First-principles data

1. vacancy-compensated Ho-doped Pca2₁ Hf₀.₅Zr₀.₅O₂, Ho on 18.8% of cation sites and vacancies on 4.69% of O sites, zero stress, one Hf₁₃Zr₁₃Ho₆O₆₁ special quasirandom structure (SQS): DFT (LDA) (remark: not checked against measurements; the polar phase is strongly distorted; a more distorted form of the stress-free polar phase is lower) a-axis lattice parameter 5.166 Å, lattice parameter b 5.081 Å, c-axis lattice constant 5.082 Å
2. reaction Ni(iPr-amd)2* + H* → Ni(iPr-amd)* + HiPr-amd* on Al-terminated NiAl(100), HiPr-amd: N,N'-diisopropylacetamidine, iPr-amd: N,N'-diisopropylacetamidinate: harmonic transition-state theory on RPBE//rev-vdW-DF2 (remark: the path may rise further; only an estimate, as no saddle converged) log10 of the reverse rate constant in s⁻¹ at 300 °C, per site at unit coverages -28.4
3. W_Zn with added H near the a-Al₂O₃/a-InGaZn₄O₇ interface, depth in a-Al₂O₃ = 0.0 Å, relative to interface 1: HISS (remark: one site in one model; the passivant doesn't stay bonded at the defect; its depth differs with its charge; not checked against measurements) E_b(H) at constant q = +4 (vs. free H atom, E_b > 0 means bound) 2.90 eV, E_b(H) at constant q = +3 (vs. free H atom, E_b > 0 means bound) 2.56 eV, E_b(H) at constant q = +1 (vs. free H atom, E_b > 0 means bound) 1.69 eV, H binding energy with E_F at the valence band edge of a-InGaZn₄O₇ (free-atom reference, positive = bound) 5.00 eV, E_b(H) at E_F = midgap of a-InGaZn₄O₇ (vs. free H atom, E_b > 0 means bound) 3.30 eV
4. cubic Mo (molybdenum) (space group Im3̄m), cleavage fracture on a (100) plane decorated with Si_Mo substitutional defects, Γ_Si = 2.52 nm⁻² (1 per 4 primitive 2D cells), cell charge q = 0, cleaved between atomic planes spaced by 1.58 Å: RPBE on rescaled r²SCAN geometries (remark: not checked against measurements; may be of another magnetic state) ideal work of separation to form two relaxed surfaces 5.47 J m⁻²
5. Ir (space group Fm-3m), Cl-O pair (both atoms off-center substitutionals on Ir sites), 108-site supercell, 2.48 Å apart, on lattice sites 2.72 Å apart, sharing no host neighbours, Cl beside 3 Ir, O beside 3 Ir: DFT-r2SCAN (remark: this method missed its lab check on indium's pairs in Cu and Ag; may include binding to the vacancies beside the guests; the interaction reaches far, so further shells and periodic images may matter) E_bind (> 0 attractive, < 0 repulsive) 1.502 eV
6. near-interface Ga dangling bond with three N back-bonds at SiO₂ on both polar faces of GaN, 0.7 Å into the GaN from interface 1, the Ga face, (0001), of GaN against SiO2, total charge 0, reaction: among the atoms of Ga• + H2S, a step that breaks Ga-O, Ga-O and S-H and forms Ga-H and Ga-S: r²SCAN+rVV10 (remark: one path at one site in one model; not checked against measurements) energy change from the isolated neutral dangling bond and gaseous H₂S to the initial state 0.23 eV, ΔE_FS vs. DB⁰ + H₂S(g) -0.90 eV
7. the reactant complex of the gas-phase ligand exchange Cu(hfac)(vtms) + BH3 → CuH(vtms) + BH2OC(CF3)(CHC(CF3)(O)), singlet; hfac: hexafluoroacetylacetonate, vtms: vinyltrimethylsilane, SiC5H12: ωB97X-D3(BJ) boron–oxygen distance for the bond that the reaction forms 3.03 Å, MBO of the B–O bond that forms in the reaction 0.00
8. a-In-Zn-O (cation ratio In:Zn = 5:1), O atom (of a hydroxyl; neighbours Zn at 2.17 Å (which has 4 O), In at 2.20 Å (5 O), In at 2.34 Å (3 O); H at 1.009 Å; 1.01 Å from the defect) at interstitial H (charge -1; as a hydroxyl; nearest metals Zn at 2.2 Å, In at 2.4 Å, In at 2.5 Å, In at 2.7 Å and In at 3.1 Å): HSE06 ΔSCF on r²SCAN geometries (remark: a learned potential made the glass; the structure isn't a minimum in HSE06; it may ionize in a larger cell; metals trap two of the electrons, and in HSE06 such forms are almost never as stable as charge +1; includes a lasting rearrangement of the glass; without the cell's charged background, about 0.2 eV higher per unit of positive charge) O 1s XPS binding energy shift vs. the mean over O atoms in the defect-free film 1.24 eV
9. one adsorbed V atom on the bare (110) surface of RuAl: transition-state theory on r²SCAN+rVV10 with rev-vdW-DF2's prefactor (remark: this method missed its lab check on barriers; the program warned about an electronic state; functionals disagree on its spin; the slab's magnetism may be an artefact) adatom hop rate per path along the easy diffusion direction at 25 °C 0.00017 s⁻¹, adatom hop rate per path along the easy diffusion direction at 100 °C 0.41 s⁻¹, adatom hop rate per path along the easy diffusion direction at 250 °C 2900 s⁻¹, adatom hop rate per path along the easy diffusion direction at 400 °C 400000 s⁻¹
10. clean rutile SnO₂(110), ordered monolayer of the carboxylic acid C13H23F3O2 (R-COOH → RCOO* + H*, R = 12,12,12-trifluorododecyl, H* on a surface anion), surface density 3.11 molecules per nm², 2 in each cell: optB88-vdW on rev-vdW-DF2 geometries (remark: not checked against measurements; sensitive to the slab's thickness) average reaction energy per adsorbate (uncoated surface and gas as reference, negative = favourable) -3.78 eV
11. reaction Si2Cl6* → 2 SiCl3* on Si-terminated tetragonal MoSi2(112) precovered with 16.9 Si per nm², 1.24 nm² surface supercell: RPBE//rev-vdW-DF2 (remark: the surface itself rearranges; the layer rearranges into a lower form than its reference; the layer has a lower arrangement that the search missed; counts from the reactant's rearranged layer; a lower path, on which other bonds change too, may exist; DFT didn't follow the whole path; the reactant is unbound in this method, so this means little) intrinsic activation energy of the surface step, from the adsorbed reactant 1.08 eV
12. antiferrodistortive strontium titanium oxide, zinc incorporated on the titanium sublattice (ZnTi), overall spin moment 0 μB when the defect charge is 0, 1 μB when it is -1: DFT-HSE06 (remark: one charge is never the lowest (negative U); one vibration describes it poorly; depends on the cell's size; may include a distortion of the host itself; from an extrapolated curve; such values missed their lab check) Huang–Rhys factor S for relaxation in charge state 0 from the geometry of charge state -1 54, Huang–Rhys factor S for relaxation in charge state -1 from the geometry of charge state 0 150